First-principles data

Compound & Symmetry & Case & Theory & Remark & Surface energy per unit area [J/m2] \\
\hline
monoclinic Sc$_{2}$YGe$_{6}$SbTe$_{12}$ & C2/m, monoclinic & (010) surface & r²SCAN+rVV10 & - & 0.4 \\
cubic ZnRh$_{2}$Ge & Fm$\bar{3}$m, cubic & (331) surface & r2SCAN meta-GGA & - & 1.4 \\
Ir2Ga & P4/mmm & (103) surface & r2SCAN meta-GGA & - & 1.6 \\
monoclinic WTl$_{2}$O$_{6}$ & P2$_{1}$/c, monoclinic & (30$\bar{1}$) surface & r2SCAN meta-GGA & - & 0.8 \\
trigonal Bi$_{2}$PdRh & P$\bar{3}$m1, trigonal & (11$\bar{2}$0) surface & r²SCAN+rVV10 & - & 1.1 \\
monoclinic Mn$_{6}$Ca$_{3}$NaO$_{16}$ & Cm, monoclinic & (110) surface & r2SCAN meta-GGA & - & 1.0 \\
triclinic ordered Hf$_{0.25}$Zr$_{0.75}$O$_{2}$ & P$\bar{1}$, triclinic & (102) surface & r2SCAN meta-GGA & - & 1.5 \\
cubic Lu$_{2}$CaO$_{4}$ & Fd$\bar{3}$m, cubic & (100) surface & r2SCAN meta-GGA & may be polar & 1.7 \\
tetragonal PdCo$_{2}$ & I4/mmm, tetragonal & (102) surface & r2SCAN meta-GGA & - & 2.0 \\
monoclinic AgTa$_{5}$ & C2/m, monoclinic & (001) surface & r2SCAN meta-GGA & - & 0.8 \\
orthorhombic GaBa$_{3}$N$_{3}$ & Cmcm, orthorhombic & (001) surface & r2SCAN meta-GGA & - & 0.5 \\
LiSrCaMg2AlN4 & P21/m & (101) surface & r2SCAN meta-GGA & - & 1.1 \\
cubic Y$_{2}$Ce$_{2}$O$_{7}$ & Fd$\bar{3}$m, cubic & (211) surface & r²SCAN+rVV10 & - & 1.1 \\
Ti7Ta2O7N2 & Amm2 & (102) surface & r2SCAN meta-GGA & - & 2.2 \\
monoclinic ordered In$_{0.875}$Ga$_{0.125}$S & Pm, monoclinic & (10$\bar{1}$) surface & r²SCAN+rVV10 & perhaps lowered by a distortion & 0.6 \\
La2Cr2Co12Si3 & R-3m & (11-23) surface & r2SCAN meta-GGA & - & 1.4 \\
monoclinic AlNi$_{10}$V$_{3}$ & C2/m, monoclinic & (112) surface & r2SCAN meta-GGA & - & 2.4 \\
tetragonal TiZnMgO$_{4}$ & P4$_{1}$22, tetragonal & (110) surface & r2SCAN meta-GGA & may be polar & 1.7 \\
ZrSn2 & Fddd & (111) surface & r2SCAN meta-GGA & - & 0.8 \\
CsNb3Ge5 & P6/mmm & (0001) surface & r²SCAN+rVV10 & - & 0.8 \\
tetragonal TaHf$_{2}$Si$_{2}$ & P4/mbm, tetragonal & (210) surface & DFT (PBEsol) & - & 2.8 \\
orthorhombic CdAgBa$_{3}$S$_{3}$F$_{3}$ & C222, orthorhombic & (112) surface & r2SCAN meta-GGA & - & 0.5 \\
monoclinic Y$_{2}$Ge$_{2}$O$_{7}$ & C2/m, monoclinic & (20$\bar{1}$) surface & r2SCAN meta-GGA & - & 1.1 \\
orthorhombic Re$_{6}$Hf$_{2}$Y & Cmcm, orthorhombic & (100) surface & r2SCAN meta-GGA & - & 2.7 \\
orthorhombic Yb$_{3}$SiO & Pnma, orthorhombic & (121) surface & r²SCAN+rVV10 & - & 1.2 \\
orthorhombic MgCs$_{2}$Se$_{2}$ & Ibam, orthorhombic & (130) surface & r²SCAN+rVV10 & - & 0.3 \\
orthorhombic ScBO$_{3}$ & Cmcm, orthorhombic & (310) surface & r2SCAN meta-GGA & - & 0.9 \\
monoclinic ThCu$_{2}$Ba$_{2}$S$_{5}$ & C2/m, monoclinic & (10$\bar{1}$) surface & r2SCAN meta-GGA & - & 0.4 \\
monoclinic Bi$_{4}$As$_{3}$Se & Pm, monoclinic & (100) surface & RPBE & - & 0.1 \\
monoclinic V$_{5}$KSe$_{8}$ & C2/m, monoclinic & (20$\bar{1}$) surface & r2SCAN meta-GGA & - & 0.3 \\
rhombohedral Re$_{2}$Zr & R$\bar{3}$m, rhombohedral & (10$\bar{1}$0) surface & r2SCAN meta-GGA & - & 3.0 \\
tetragonal CuO & P4$_{2}$/mmc, tetragonal & (201) surface & r²SCAN+U+rVV10 & perhaps lowered by a distortion & 1.5 \\